[r²SCAN+rVV10//rev-vdW-DF2] MoCl4* + H* → MoCl3* + HCl* on the Si-terminated (10-11) surface of hexagonal MoSi2 (remark: this method puts whole depositions too far uphill; the surface itself rearranges): ΔE of reaction with adsorbates at infinite separation = 0.70 eV